Calculated properties

hybrid DFT (HSE06) predicts that monoclinic ZrV(PO4)2 [C2/m] has a calculated least direct gap of 2.46 eV.